DFT results

When Ta5 W4 Zn1 (space group P4/mmm) is calculated with r2SCAN meta-GGA, the Ta 5d PDOS per atom integrated over occupied states is 4.1, the DOS-weighted average of E − EF over occupied Ta 5d states is -2.19 eV, the W 5d PDOS per atom integrated over occupied states is 5.0, the DOS-weighted average of E − EF over occupied W 5d states is -2.09 eV, the Zn 3d PDOS per atom integrated over occupied states is 9.9 and the DOS-weighted average of E − EF over occupied Zn 3d states is -7.30 eV. When Ca1 In3 La12 (space group P4/mmm) is calculated with r2SCAN meta-GGA, the La 5d PDOS per atom integrated over occupied states is 2.3, the DOS-weighted average of E − EF over occupied La 5d states is -0.94 eV, the La 4f PDOS per atom integrated over occupied states is 0.1, the DOS-weighted average of E − EF over occupied La 4f states is -0.67 eV, the In 5s PDOS per atom integrated over occupied states is 1.2 and the DOS-weighted average of E − EF over occupied In 5s states is -5.14 eV. When Cu2 Hf1 Sn2 Y1 (space group P3̄m1) is calculated with r2SCAN meta-GGA, the Sn 5s PDOS per atom integrated over occupied states is 1.3, the DOS-weighted average of E − EF over occupied Sn 5s states is -8.16 eV, the Sn 5p PDOS per atom integrated over occupied states is 3.3 and the DOS-weighted average of E − EF over occupied Sn 5p states is -3.03 eV. When Mn1 Ru1 Si2 (space group Pmma) is calculated with r2SCAN meta-GGA, the Mn 3d PDOS per atom integrated over occupied states is 6.2, the DOS-weighted average of E − EF over occupied Mn 3d states is -1.86 eV, the Ru 4d PDOS per atom integrated over occupied states is 7.6, the DOS-weighted average of E − EF over occupied Ru 4d states is -3.33 eV, the Si 3p PDOS per atom integrated over occupied states is 2.7 and the DOS-weighted average of E − EF over occupied Si 3p states is -5.21 eV. When SrGeMoO5 (space group C2/c) is calculated with r2SCAN+U, the O 2p PDOS per atom integrated over occupied states is 5.0 and the centroid of the occupied O 2p PDOS (E_VBM = 0) is -4.16 eV. When Ba2 Ge1 Pt4 Sn3 (space group P4̄m2) is calculated with r2SCAN meta-GGA, the Sn 5p PDOS per atom integrated over occupied states is 2.9, the DOS-weighted average of E − EF over occupied Sn 5p states is -3.19 eV, the Ge 4s PDOS per atom integrated over occupied states is 1.6, the DOS-weighted average of E − EF over occupied Ge 4s states is -8.36 eV, the Ge 4p PDOS per atom integrated over occupied states is 2.9 and the DOS-weighted average of E − EF over occupied Ge 4p states is -2.97 eV. We ran r2SCAN meta-GGA on Ge4 Sn1 Sr2 Zn3 (space group P4̄m2) and found that its Ge 4s PDOS per atom integrated over occupied states is 1.7, its DOS-weighted average of E − EF over occupied Ge 4s states is -8.59 eV, its Ge 4p PDOS per atom integrated over occupied states is 3.6 and its DOS-weighted average of E − EF over occupied Ge 4p states is -3.02 eV. We ran r2SCAN+rVV10 on K4 Pu3 S8 Sb1 (space group R3̄m) and found that its K 3p PDOS per atom integrated over occupied states is 6.0, its centroid of the occupied K 3p PDOS (E_VBM = 0) is -14.19 eV, its Pu 6d PDOS per atom integrated over occupied states is 2.0, its Pu 5f PDOS per atom integrated over occupied states is 5.3, its centroid of the occupied Pu 5f PDOS (E_VBM = 0) is -0.63 eV and its Sb 5s PDOS per atom integrated over occupied states is 1.9. We ran r2SCAN meta-GGA on Cu4 Sc1 Ti1 Zn2 (space group P4/mmm) and found that its Sc 3d PDOS per atom integrated over occupied states is 2.2, its DOS-weighted average of E − EF over occupied Sc 3d states is -2.15 eV, its Ti 3d PDOS per atom integrated over occupied states is 3.2, its DOS-weighted average of E − EF over occupied Ti 3d states is -1.83 eV, its Cu 3d PDOS per atom integrated over occupied states is 9.7 and its DOS-weighted average of E − EF over occupied Cu 3d states is -3.38 eV. We ran r2SCAN meta-GGA on MnIn2AlS6 (space group C2/c) and found that its S 3p PDOS per atom integrated over occupied states is 4.7 and its centroid of the occupied S 3p PDOS (E_VBM = 0) is -2.71 eV. When Au2PdGa (space group Fmmm) is calculated with r2SCAN meta-GGA, the Au 5d PDOS per atom integrated over occupied states is 9.7, the DOS-weighted average of E − EF over occupied Au 5d states is -4.82 eV, the Pd 4d PDOS per atom integrated over occupied states is 9.4, the DOS-weighted average of E − EF over occupied Pd 4d states is -2.98 eV, the Ga 4s PDOS per atom integrated over occupied states is 1.3 and the DOS-weighted average of E − EF over occupied Ga 4s states is -6.97 eV. When MnSn2 (space group I4/mcm) is calculated with r2SCAN meta-GGA, the Mn 3d PDOS per atom integrated over occupied states is 5.7, the DOS-weighted average of E − EF over occupied Mn 3d states is -3.03 eV, the Sn 5s PDOS per atom integrated over occupied states is 1.6, the DOS-weighted average of E − EF over occupied Sn 5s states is -7.18 eV, the Sn 5p PDOS per atom integrated over occupied states is 2.7 and the DOS-weighted average of E − EF over occupied Sn 5p states is -3.36 eV. We ran r2SCAN meta-GGA on Ti5Mn4Au (space group P4/mmm) and found that its Ti 3d PDOS per atom integrated over occupied states is 2.9, its DOS-weighted average of E − EF over occupied Ti 3d states is -1.83 eV, its Mn 3d PDOS per atom integrated over occupied states is 6.0, its DOS-weighted average of E − EF over occupied Mn 3d states is -1.78 eV, its Au 5d PDOS per atom integrated over occupied states is 9.6 and its DOS-weighted average of E − EF over occupied Au 5d states is -5.51 eV. We ran r2SCAN+rVV10 on Li₃VO₄·8H₂O (space group P1) and found that its V 3d PDOS per atom integrated over occupied states is 2.9, its centroid of the occupied V 3d PDOS (E_VBM = 0) is -2.27 eV, its O 2p PDOS per atom integrated over occupied states is 5.0, its centroid of the occupied O 2p PDOS (E_VBM = 0) is -2.76 eV, its H 1s PDOS per atom integrated over occupied states is 0.4 and its centroid of the occupied H 1s PDOS (E_VBM = 0) is -6.38 eV. When Fe3 Ir8 (space group C2/m) is calculated with r2SCAN meta-GGA, the Fe 3d PDOS per atom integrated over occupied states is 6.5, the DOS-weighted average of E − EF over occupied Fe 3d states is -3.47 eV, the Ir 5d PDOS per atom integrated over occupied states is 7.9 and the DOS-weighted average of E − EF over occupied Ir 5d states is -3.72 eV. We ran r2SCAN meta-GGA on NaAcTi2O6 (space group Imm2) and found that its Ac 6d PDOS per atom integrated over occupied states is 1.1, its centroid of the occupied Ac 6d PDOS (E_VBM = 0) is -2.94 eV, its Ac 5f PDOS per atom integrated over occupied states is 0.4, its centroid of the occupied Ac 5f PDOS (E_VBM = 0) is -2.29 eV, its Ti 3d PDOS per atom integrated over occupied states is 1.9 and its centroid of the occupied Ti 3d PDOS (E_VBM = 0) is -3.29 eV. We ran r2SCAN meta-GGA on AgGa2Sn (space group C2/c) and found that its Sn 5s PDOS per atom integrated over occupied states is 1.6, its DOS-weighted average of E − EF over occupied Sn 5s states is -6.66 eV, its Sn 5p PDOS per atom integrated over occupied states is 2.4 and its DOS-weighted average of E − EF over occupied Sn 5p states is -3.17 eV. When Pd9CuGa2 (space group P4/mmm) is calculated with r2SCAN meta-GGA, the Ga 4p PDOS per atom integrated over occupied states is 2.0 and the DOS-weighted average of E − EF over occupied Ga 4p states is -3.93 eV. When Pd6AuIn5 (space group Immm) is calculated with r2SCAN meta-GGA, the Pd 4d PDOS per atom integrated over occupied states is 9.4, the DOS-weighted average of E − EF over occupied Pd 4d states is -3.19 eV, the Au 5d PDOS per atom integrated over occupied states is 9.7, the DOS-weighted average of E − EF over occupied Au 5d states is -4.38 eV, the In 5s PDOS per atom integrated over occupied states is 1.0 and the DOS-weighted average of E − EF over occupied In 5s states is -6.67 eV. When La1 Ni4 Rh1 (space group Cmmm) is calculated with r2SCAN meta-GGA, the Rh 4d PDOS per atom integrated over occupied states is 8.4 and the DOS-weighted average of E − EF over occupied Rh 4d states is -2.38 eV. We ran r2SCAN+rVV10 on C₉H₇BN₁₀ (space group P1̄) and found that its C 2p PDOS per atom integrated over occupied states is 2.8, its centroid of the occupied C 2p PDOS (E_VBM = 0) is -4.74 eV, its H 1s PDOS per atom integrated over occupied states is 0.7, its centroid of the occupied H 1s PDOS (E_VBM = 0) is -5.67 eV, its B 2p PDOS per atom integrated over occupied states is 1.6 and its centroid of the occupied B 2p PDOS (E_VBM = 0) is -7.43 eV. When C₉H₁₀N₄S₂ (space group P1̄) is calculated with r2SCAN+rVV10, the C 2p PDOS per atom integrated over occupied states is 2.7, the centroid of the occupied C 2p PDOS (E_VBM = 0) is -5.58 eV, the H 1s PDOS per atom integrated over occupied states is 0.6, the centroid of the occupied H 1s PDOS (E_VBM = 0) is -6.83 eV, the N 2p PDOS per atom integrated over occupied states is 3.6 and the centroid of the occupied N 2p PDOS (E_VBM = 0) is -5.28 eV. We ran r2SCAN+rVV10 on In1 S2 Sb1 Se1 (space group P2₁/m) and found that its In 5s PDOS per atom integrated over occupied states is 1.0, its centroid of the occupied In 5s PDOS (E_VBM = 0) is -6.11 eV, its In 5p PDOS per atom integrated over occupied states is 1.5, its Sb 5s PDOS per atom integrated over occupied states is 1.9, its centroid of the occupied Sb 5s PDOS (E_VBM = 0) is -8.15 eV and its Sb 5p PDOS per atom integrated over occupied states is 2.4. We ran r2SCAN meta-GGA on H14 Na1 O24 P8 Sc3 (space group P1̄) and found that its Sc 3d PDOS per atom integrated over occupied states is 1.1, its centroid of the occupied Sc 3d PDOS (E_VBM = 0) is -3.16 eV, its H 1s PDOS per atom integrated over occupied states is 0.8, its centroid of the occupied H 1s PDOS (E_VBM = 0) is -4.36 eV, its P 3p PDOS per atom integrated over occupied states is 1.5 and its centroid of the occupied P 3p PDOS (E_VBM = 0) is -5.12 eV.